Computed values

* Mg₅Zn₇O₁₂ (Pm): r²SCAN+rVV10 net magnetization 0.00 μB per atom
* CaLu₂ZrTe₆ (C2/m): r²SCAN+rVV10 atomic volume 32.4 Å3/atom
* ordered Hf₀.₂₅Zr₀.₇₅C (Pm3̄m): r²SCAN shear modulus 177 GPa, Young modulus 425 GPa
* Al₂Te₃ (P2₁/c): r²SCAN+D4 K0 17 GPa
* NaAgF₄ (Cmc2₁): r²SCAN+rVV10 formation energy -1.87 eV atom⁻¹
* SnF₂ (Pbcn): DD-RSH-CAM with spin-orbit coupling calculated bandgap energy 5.53 eV
* Ca₃Mg₂WSi₂O₁₂ (I4₁/acd): r²SCAN atomic volume 11.6 Å3/atom
* Ba₂Ag₂Te₃ (R3̄m), neutral missing barium atom (v_Ba): r²SCAN change in net spin moment caused by a single vacancy 0.00 μ_B
* MnO₂ (Pbca): r²SCANh net magnetization 0.00 μB per atom
* CoSc₁₀AlTa₂Nb₁₀O₄₈ (P1): r²SCAN maximum local magnetic moment 2.89 μ_B, net magnetization 0.00 T, energy advantage of parallel spin alignment over the best alternative arrangement -2 meV per magnetic atom
* GaClF₂ (C2/m), (100) surface plane: HSE06, as a correction to r²SCAN+rVV10 ionization energy I from DFT-HSE06 9.13 eV, EA (HSE06, most stable surface) 3.58 eV
* NdGaO₃ (Pnma): r²SCAN formation energy -2.93 eV atom⁻¹
* AlSiTe (R3̄m): r²SCAN formation energy -0.31 eV atom⁻¹
* Ti₇N₉ (C2/m): r²SCAN formation energy -1.69 eV atom⁻¹
* RbPd₂Sb₂ (C2/m): r²SCAN+rVV10 minimum anti-site pair energy 2.16 eV
* ScSbSi₂Se₆ (R3): r²SCAN+rVV10 atomic volume 25.5 Å3/atom